W2NbVTe8 in Imm2 | DFT-LDA | net spin moment: 0.12 μB per atom
TaGaO4 in No. 216 | r²SCAN | bulk modulus B: 99 GPa